formula  symmetry  theory  DOS at the Fermi level [per eV per atom]
intermetallic Mn₂NbAl  P4/mmm  r2SCAN  0.54
intermetallic Zr₂CrCo₃  R3̄m  r2SCAN  0.76
BaPd6Ge4  P-6m2  r2SCAN  0.39
intermetallic Nb₅V  C2/m  r2SCAN  1.18
intermetallic Mg₂ZnGa₂  Amm2  r2SCAN  0.30
TiFeAl2  F-43m  r2SCAN  0.15
Tl2MnSb2Se6  C2/m  r2SCAN+rVV10  0.44
Ti₄ZnSiN₂  P6̄m2  r2SCAN  0.53
intermetallic PdCu₂Au₉  P4/mmm  r2SCAN  0.25
copper vanadium selenide (Cu₂VSe₄)  P4̄2m  r2SCAN+rVV10  0.77
intermetallic Sc₂RhIr  P4/mmm  r2SCAN  0.26
Ca₂La₄Sb₃O₂  I4/mmm  r2SCAN+rVV10  0.25
Cu6InAl6  Immm  r2SCAN  0.35
cobalt tantalum sulfide (CoTa₄S₈)  P6₃/mmc  r2SCAN  0.30
Zr₄BiAs₂P  P6̄m2  r2SCAN  0.26
Sc2SeS  R-3m  r2SCAN  0.48